PBEsol (partly with r2SCAN force constants) + T-matrix and Boltzmann transport gives In on the C site in 3C-carborundum (space group F-43m, No. 216) (defect charge +2, spin moment 3 μ$_{B}$, concentration 1·10²⁰ cm⁻³, neglecting scattering by free electrons and holes) (remark: the same calculation in r2SCAN missed its lab check on dopants that give free carriers; leaves out scattering by the defect's spin or reorientation; from a small supercell, whose images affect the defect strongly) a mean phonon-defect scattering rate from the mass change alone (2 THz) of 1.4 ns⁻¹, a mean phonon-defect scattering rate from the mass change alone (3 THz) of 12 ns⁻¹, a mean phonon-defect scattering rate from the mass change alone (4 THz) of 99 ns⁻¹, a mean phonon-defect scattering rate from the mass change alone (6 THz) of 230 ns⁻¹, a mean phonon-defect scattering rate from the mass change alone (8 THz) of 76 ns⁻¹ and a mean phonon-defect scattering rate from the mass change alone (12 THz) of 86 ns⁻¹.
PBEsol (partly with r2SCAN force constants) + T-matrix and Boltzmann transport predicts that P on N's site in beta-Si3N4 (space group P63/m) (6h N site, charge +1, 1 unpaired electron, no free-carrier scattering, 1e20 defects/cm³) (remark: the same calculation in r2SCAN missed its lab check on dopants that give free carriers; leaves out scattering by the defect's spin or reorientation; this method makes the pure crystal's conductivity far too high; rough, as an atom is too loosely held to be harmonic) has a mean phonon-defect scattering rate from the mass change alone (2 THz) of 0.064 ns⁻¹, a mean phonon-defect scattering rate from the mass change alone (3 THz) of 0.53 ns⁻¹, a mean phonon-defect scattering rate from the mass change alone (4 THz) of 1.4 ns⁻¹, a mean phonon-defect scattering rate from the mass change alone (6 THz) of 30 ns⁻¹, a mean phonon-defect scattering rate from the mass change alone (8 THz) of 33 ns⁻¹ and a mean phonon-defect scattering rate from the mass change alone (12 THz) of 23 ns⁻¹.